- Mo4SSe6Te (space group Pm), +3% uniaxial strain along [010]: PBE+D3(BJ) longest S–X distance (X = first-shell neighbor) 2.429 angstrom, average strain perpendicular to the loading direction -0.579 %
- SnHfS₂Se₂, free-standing 2D crystal, +3% in-plane uniaxial strain perpendicular to the shortest lattice vector, other dimensions fixed: PBE (remark: doubtful) longest S–X distance (X = first-shell neighbor) 3.053 angstrom
- Hg₃S₂Se (space group C2), +2% isotropic strain within the (001) plane: PBE+D3(BJ) longest S–X distance (X = first-shell neighbor) 2.414 angstrom, ε_zz (z normal to the (001) plane) -1.332 %
- Cd2ZnSSe2 (space group Cm), -1% biaxial strain in the (100) plane: r2SCAN longest S–X distance (X = first-shell neighbor) 2.558 angstrom, ε_zz (z normal to the (100) plane) 1.158 %